Calculated properties

formula  system  theory  remark  result
amorphous-phase In$_2$O$_3$  In atom (with a share of the trapped electrons; neighbours O at 2.15, 2.17, 2.51 and 2.52 Å; nearest metal In at 3.09 Å; 1.71 Å from the defect) at an O vacancy (charge 0; the missing O was bonded to 3 In; nearest metals In at 1.7 Å, In at 2.1 Å, In at 2.3 Å, In at 3.3 Å and In at 4.0 Å)  r2SCAN  such values missed their lab check, which had only other elements; a learned potential made the glass; the structure isn't a minimum in HSE06; it may ionize in a larger cell; the sign means little, as η is near 1  quadrupole coupling C_Q of ¹¹⁵In -267 MHz; field-gradient asymmetry η 0.92
initially clean InP(110) with 2.0 adsorbed HF molecules per nm²  removal of one surface atom as In(g), 1.47 nm² cell  r²SCAN+rVV10  not checked against measurements; a rebuilt layer, which a real surface needn't reach; an upper bound  removal energy (at the easiest site found, with any ligands taken from the surface) 4.95 eV
fivefold site of ScF$_3$(100)  reaction Sc* + 3 F* + 3 Sn(acac)2(g) → Sc vacancy + Sc(acac)3(g) + 3 SnF(acac)(g) at a top Sc atom (originally bonded to 5 F), 1.62 nm² cell  HSE06-D3(BJ)//r²SCAN+rVV10  r2SCAN+rVV10 missed its lab check on which materials etch; the vacancy's form may be peculiar to r2SCAN+rVV10  overall reaction energy per atom removed 3.81 eV
the intermediate in the aqueous cleavage of the Si-Si bond of SiH2(OH)-SiH2PH2 (a cluster model of phosphorus-doped silicon) by water  3 further explicit waters, in pure water, direct path with no adduct; at this point: with the bond broken and a new group on the center  B3LYP-D4/C-PCM  -  Si-Si distance (bond to the leaving group) 4.181 Å